a mean-field microkinetic model on rev-vdW-DF2 (worse than guessing on published processes) predicts that thermal ALD of TiN on N/Ti-terminated TiN(100) from Ti(CH3)Cl3, then H2, then NH3 (doses: 10 Pa for 2 s then 100 Pa for 10 s then 100 Pa for 10 s, with 5 s purges) (remark: this model missed its lab check; the model lacks some of a nitride's states, so a lack of growth may be false; growth from the precursor alone may be false; the model has no sink for the precursor's carbon, so any that stays limits growth; by-products leave only because the model's crowding weakens their binding; self-limited growth) has a net N atom uptake per ALD cycle at 400 °C of 1.6 atoms/nm² and a net Ti atom uptake per ALD cycle at 400 °C of 1.6 atoms/nm².